amorphous InGaZnO_x (In/Ga/Zn molar ratio 2/1/2), In atom (with a share of the trapped electrons; neighbours O at 2.15, 2.19, 2.32, 2.44 and 2.61 Å; nearest metal In at 2.83 Å; 2.63 Å from the defect) at interstitial H (charge -1; as a hydroxyl; nearest metals Ga at 2.3 Å, In at 2.4 Å, In at 2.6 Å, Zn at 2.7 Å and In at 2.9 Å)
functional: HSE06 on r²SCAN geometries
remark: such values missed their lab check, which had only other elements; a learned potential made the glass; metals trap two of the electrons, and in HSE06 such forms are almost never as stable as charge +1
C_Q (e²qQ/h) of ¹¹⁵In: -405 MHz
EFG asymmetry parameter η: 0.55